Calculated properties

When tetragonal TaBeB [I-4m2, #119] is calculated with DFT (r2SCAN), the mean atomic volume is 9.9 Å³/atom.
When triclinic Li3Se4 [P-1, #2] is calculated with r2SCAN+rVV10, the decomposition energy (negative if stable) is 79 meV per atom.
When a (0 1 0) slab of orthorhombic HfCoAl2 [Cmcm, #63] (NM calculation) is calculated with DFT (r2SCAN), the electron work function is 3.47 eV.
We ran DFT (r2SCAN) on hexagonal Zr6CoSn2 [P-62m, #189] and found that its Fermi velocity is 3.58 10⁵ m/s.
When tetragonal CdZnGe2As4 [I-4, #82] is calculated with hybrid DFT (HSE06), the calculated smallest direct gap is 0.71 eV.
We ran DFT-PBEsol on tetragonal Sc4AlN4 [I4/mmm, #139] and found that its shear modulus μ is 147 GPa and its Young's modulus E is 351 GPa.
We ran DFT (r2SCAN) on orthorhombic Ca2LaNdO4 [Imma, #74] and found that its ρ is 5.86 g/cm3, its decomposition energy (negative if stable) is 95 meV per atom and its total density of states (TDOS) at EF is 0.27 per eV per atom.
When half-Heusler TiNiGe (temperature: 300, bands: hse06, carriers: holes, doping: 19) is calculated with perturbation theory (r2SCAN), the electronic dielectric constant supplied to AMSET is 19.8.
When tetragonal CdNiPtO4 [P4122, #91] (temperature: 300, grain: 50) is calculated with r2SCAN+U (remark: without scattering by spins), the phonon thermal conductivity κph in the direction where it is highest, from the Boltzmann equation with r2SCAN+U at 300 K is 15.54 W/(m·K), the κl,avg (300 K, isotopically pure, BTE, r²SCAN+U) is 14.14 W/(m·K), the a-axis lattice thermal conductivity κ_lat at 300 K (r2SCAN+U, phonon BTE) is 13.11 W/(m·K), the lattice thermal conductivity along the b axis at 300 K (BTE, r2SCAN+U) is 13.11 W/(m·K) and the r²SCAN+U Boltzmann transport lattice thermal conductivity κ_lat along [001] at 300 K is 15.54 W/(m·K).
When orthorhombic PbLa2O5 [Pnma, #62] is calculated with DFT (r2SCAN), the K0 is 110 GPa.
When a (1 0 0) slab of tetragonal ZnSiAs2 [P-4m2, #115] is calculated with DFT (r2SCAN) (remark: may be polar), the E_surf is 0.80 J/m^2.
We ran r2SCAN+U on trigonal Hg3VO4 [P-3, #147] and found that its ρ is 4.12 g/cm3 and its decomposition energy (negative if stable) is 30 meV per atom.
When tetragonal CaNdO2 [I41/amd, #141] is calculated with DFT (r2SCAN), the E_form is -3.02 eV per atom.
When Sc2O2S [P-3m1] is calculated with hybrid DFT (HSE06), the calculated smallest direct gap is 3.92 eV, the ρ is 3.80 g/cm3 and the decomposition energy (negative if stable) is 8 meV per atom.
When In3AsP2 [Imm2] (wavelength: 670, thickness: 2000, diameter: 20, bias: 3, gap: HSE06, bands: semilocal, hole mobility: 500) is calculated with AMSET (on r2SCAN's bands) (remark: with an input set by hand), the electron mobility in the photodiode is 4984.4 cm² V⁻¹ s⁻¹.
When monoclinic Pa2Fe3Co [Cm, #8] is calculated with DFT (r2SCAN), the bandwidth of hyperbolic dispersion is 0.00 eV, the CIE 1976 a,b chroma is 1, the CIE L* is 80, the CIELAB red–green component is 0.00, the CIELAB yellow-blue coordinate b* is 1 and the lowest plasma energy ħω_p over all polarisations is 1.43 eV.
We ran HSEsol on monoclinic MgAl4Te7 [C2, #5] and found that its total magnetic moment per atom is 0.00 μB/atom.
We ran DFT (r2SCAN) on HfNb5Mo6 [P4/mmm] and found that its total magnetic moment per atom is 0.00 μB/atom.
When orthorhombic LaScO3 [Imma, #74] is calculated with DFT (r2SCAN), the total magnetic moment per atom is 0.00 μB/atom.
When rhombohedral GaAlSb2 [R3m, #160] is calculated with r2SCAN+rVV10, the lattice thermal conductivity κa at 300 K from r2SCAN BTE calculations is 41.18 W/(m·K), the κL along b at 300 K (r2SCAN, phonon BTE) is 41.18 W/(m·K), the lattice contribution to the c-axis thermal conductivity at 300 K from Boltzmann transport theory at the r2SCAN level is 38.12 W/(m·K), the mean free path above which phonons carry half of the heat at 300 K (Boltzmann transport, r²SCAN) is 821.7 nm, the isotope-pure κph at T = 300 K, averaged over directions (BTE, r2SCAN) is 41.03 W/(m·K) and the 4ph share of heat-carrying phonon scattering at T = 300 K in vdW-corrected r2SCAN is 19 %.
When rhombohedral TlLaSe2 [R-3m, #166] is calculated with r2SCANh, the calculated energy band gap is 2.41 eV.
We ran hybrid DFT (HSE06) on Cu10HgZn4Ge4SiTe20 [I-4] and found that its total magnetic moment per atom is 0.00 μB/atom.
When tetragonal AuAlGeTe4 [I-4, #82] (temperature: 600, bands: hse06, carriers: holes, doping: 19) is calculated with AMSET without the carriers' screening of phonons (r2SCAN's bands fitted to HSE06's, with spin-orbit coupling), the hole mobility at 600 K (AMSET) is 78 cm² V⁻¹ s⁻¹, the hole drift mobility along the second-best axis at T = 600 K from AMSET is 82 cm² V⁻¹ s⁻¹, the relative contribution of polar optical phonons to hole scattering in the pure crystal at 600 K is 88 %, the hole POP scattering rate at 600 K (undoped crystal) is 39.0 per ps, the AMSET carrier mobility at a p-type doping level of 10¹⁹ cm⁻³ and T = 600 K is 55 cm² V⁻¹ s⁻¹ and the p-type conductivity at p = 10¹⁹ cm⁻³ and 600 K (AMSET) is 88 S/cm.
We ran DFT (r2SCAN) on rhombohedral LuB3O6 [R3c, #161] and found that its ρ is 4.60 g/cm3, its decomposition energy (negative if stable) is 80 meV per atom and its cohesive energy is 6.83 eV per atom.